Crystal  Case  Functional  Bader charge of the In atom [e]  Total Bader charge of the ligands [e]  Outward displacement of the In atom [Å]  Length of the In atom's shortest bond to the surface [Å]  Number of the In atom's remaining bonds to the surface
InF₃ (01-12) surface  top In atom (originally bonded to 6 F) carrying 1 hfac (the surface has 1 F fewer), 1.17 nm² supercell  r2SCAN+rVV10  2.24  -0.72  0.08  2.05  5